GaAl3P4 (space group P-43m), Pt on Al's site, an ordered alloy by r2SCAN with HSE06 band edges → zero phonon line (hole capture at charge -1) 1.28 eV, relaxation energy (hole capture at charge -1) 0.20 eV, mean phonon energy (hole capture at charge -1) 33 meV, lower bound on the Huang Rhys factor (hole capture at charge -1) 6.0, classical barrier to nonradiative capture (hole capture at charge -1) 1.47 eV, emission width at 300 K (hole capture at charge -1) 0.25 eV
ordered AlSb₀.₇₅As₀.₂₅ (space group P4̄3m), tungsten interstitial, alloy with an ordered atomic arrangement by DD-RSH-CAM (remark: a lower state may be missing; this method missed its lab check on levels) → zero phonon line (hole capture at charge 0) 0.78 eV, relaxation energy (hole capture at charge 0) 0.11 eV, mean phonon energy (hole capture at charge 0) 36 meV, lower bound on the Huang Rhys factor (hole capture at charge 0) 3.1, classical barrier to nonradiative capture (hole capture at charge 0) 1.00 eV, emission peak if radiative (hole capture at charge 0) 0.67 eV